First-principles data

[DFT-r2SCAN] YPt5As in P4/mmm, tetragonal, neutral vacant platinum site (10-fold site), 28-atom cell, from the pure elements: formation energy = 1.18 eV
[DFT-PBEsol] MgRu2Sn2 in P4/mbm, tetragonal, neutral tin self-interstitial, 30-atom cell: N(E) within ~0.4 eV of EF = 0.469 states/eV per atom
[DFT-HSE06] tungsten dioxide (WO2) in Fm-3m, cubic, scandium substituting for tungsten, 1 in 8: N(E) within ~0.4 eV of EF = 0.659 states/eV per atom
[HSE12] Y2Ni2Sn in Immm, (010) surface, 8.3 Å film (remark: doubtful: it includes the strain energy of another functional's geometry): surface energy = 1.31 J/m²
[optB86b-vdW] Ag3GaAl2 in Pmmn, orthorhombic: N(E) within ~0.4 eV of EF = 0.248 states/eV per atom
[DFT-r2SCAN] copper germanium telluride (Cu2GeTe3) in P1, triclinic: N(E) within ~0.4 eV of EF = 0.258 states/eV per atom
[DFT (LDA)] Ag9Ga2Sn in P4/mmm, tetragonal (remark: doubtful): N(E) within ~0.4 eV of EF = 0.339 states/eV per atom
[AM05] Y3Pd2Zn in P4/mmm, tetragonal, cobalt substituting for palladium, 1 in 8 (remark: doubtful: it includes the strain energy of another functional's geometry): ΔE_sub = 1.56 eV
[r2SCAN+rVV10] thortveitite-type manganese(II) pyrophosphate in C2/m, monoclinic, iron substituting for manganese, 1 in 8 (remark: not the ground state): net spin magnetic moment per cell = 39 Bohr magnetons, maximum local spin moment = 4.402 Bohr magnetons
[DFT-HSE06] ZrPd2Sb in P63/mmc, hexagonal, (10-10) face, 7.7 Å film: N(E) within ~0.2 eV of EF = 0.338 states/eV per atom
[PET-MAD-S 1.6 (machine-learned potential)] Sc5CuSe5S3 in Cm, monoclinic: modulus of rigidity (Hill average) = 23.28 GPa, Hill-averaged Young's modulus = 62.57 GPa, maximum zone-centre phonon frequency ω_max of the modelled cell = 345.5 1/cm, enthalpy of mixing ΔH_mix from the F-43m end members Sc5CuS8 and Sc5CuSe8 = -1.516 meV/atom, isotropic Poisson ratio (VRH) = 0.344, isotropic aggregate VP = 4.938 km s⁻¹
[DFT-r2SCAN] Au5Ag4Ge in P4/mmm, (110) surface, 8.2 Å film: average nearest-neighbor distance = 2.831 Å, separation of the film's two opposite outermost atomic planes = 6.721 Å, smallest interatomic separation = 2.712 Å
[DFT-PBEsol] Ti4Al3 in P63/m, hexagonal: bulk modulus K = 119 GPa
[DFT-HSE06] Ag9Cu in C2/m, (110) surface, 11.2 Å film: N(E) within ~0.2 eV of EF = 0.252 states/eV per atom
[DFT-r2SCAN] SrCaMgAsSb in Cmc21, (100) surface, 4.5 Å film: calculated direct gap Eg,dir = 0.714 eV
[rVV10] palladium selenite (PdSeO3) in C2/m, monoclinic, 2D slab, 2 layers: electron affinity χ = 4.58 eV